DFT results

Within PET-OMat-S (machine-learned potential), WRu2Al in P4/mmm is found to have an average volume per atom of 14.2 Å³ per atom.